Calculated properties

Within r²SCAN with independent particles and HSE06's gap, Y₄HfNb₂O₁₂ [#12] (gap: HSE06, wavelength: 589, thickness: 500) is found to have an optical absorption coefficient α at 589 nm of 0.00 per μm, a theoretical maximum solar cell efficiency for a film 500 nm thick of 3.1 % and a high-frequency dielectric constant ε∞ in the independent-particle approximation of 4.51. Within r²SCAN with independent particles and HSE06's gap, K₇La₅H₂O₁₀ [#12] (gap: HSE06, wavelength: 589, thickness: 500) is found to have an optical absorption coefficient α at 589 nm of 0.00 per μm, a theoretical maximum solar cell efficiency for a film 500 nm thick of 0.0 %, a high-frequency dielectric constant ε∞ in the independent-particle approximation of 3.25 and a Vd of 32.5.